Simulation summary

HfSe₂, sheet / PBEsol / lattice constant a: 3.709 Å / mean distance to the nearest neighbour: 2.655 Å / height between the outermost atoms: 3.140 Å / shortest distance from Se to its first shell of neighbours: 2.655 Å / longest distance from Se to its first shell of neighbours: 2.655 Å
Ga₃InO₆ (No. 8) / PBE / lattice constant a: 12.55 Å / lattice constant b: 3.164 Å / lattice constant c: 6.146 Å / density: 5.904 g/cm³ / mean distance to the nearest neighbour: 1.933 Å / β of the conventional cell: 104.5 °